Computed values

compound & symmetry & case & method & result \\
\hline
CaY₂Th₂Se₈ & R3̄m, #166 & - & r2SCAN+rVV10 & shear elastic modulus 15 GPa; elastic modulus 39 GPa \\
Cs₃CuSi₂Te₂S₄ & C2/c, #15 & - & r2SCAN+rVV10 & shear elastic modulus 6 GPa; elastic modulus 15 GPa \\
SnSi7 & P-43m & - & hybrid DFT (HSE06) & computed Eg 0.72 eV \\
La4Rh3 & I-43d & - & r2SCAN+rVV10 & bulk modulus K 65 GPa \\
Cs₅BiHfO₃ & Cmc2₁, #36 & - & r2SCAN+rVV10 & atomic volume 36.6 Å^3/atom \\
Ti3Si2 & P4/mbm & (310) surface & DFT (r2SCAN) & surface formation energy 2.37 J/m^2 \\
MgAs₄ & P4₁2₁2, #92 & - & hybrid DFT (HSE06) & computed Eg 1.45 eV \\
ZnBeO₂ & Pna2₁, #33 & - & DFT (r2SCAN) & self-trapping energy of the hole polaron 0.21 eV; self-trapped hole (STH) level above Ev 0.68 eV \\
Sr₁₁HgZn₂₄O₃₆ & P2/m, #10 & - & hybrid DFT (HSE06) & computed Eg 2.58 eV \\
NiTe₃ & P2/m, #10 & - & r2SCAN+rVV10 & ΔHf -0.14 eV/atom \\
Li2Nb3Ga7O2 & Pmma & - & DFT (r2SCAN) & bulk modulus K 124 GPa \\
TiSi₂O₆ & C2, #5 & - & the study of doping limits (r2SCAN, against HSE06's band edges) & n-type Fermi-level pinning position below the conduction band edge -0.34 eV \\
ZnIn₂SnN₄ & Pmn2₁, #31 & - & the study of doping limits (r2SCAN, against HSE06's band edges) & EF − EV at the p-type doping limit 1.35 eV; n-type Fermi-level pinning position below the conduction band edge -1.03 eV \\
USc₆C₆ & R3̄, #148 & Heᵢ & DFT (r2SCAN) & binding energy Eb of one inserted He atom -1.12 eV; effective volume of one added helium atom 3.9 Å3; change in total magnetization of the cell upon insertion of one He atom 0.00 μ_B \\
LiCdAlTe₃ & C222, #21 & - & r2SCAN+rVV10 & ΔHf -0.71 eV/atom \\
Ba₁₆GaZr₃O₂₄ & P1, #1 & - & r2SCAN0 & ΔHf -2.96 eV/atom \\